First-principles data

Crystal & Space group & Functional & Refractive index & Birefringence \\
\hline
Li$_5$H$_4$F & No. 160 & r2SCAN, of the electrons alone, at long wavelengths & 1.651 & 0.020 \\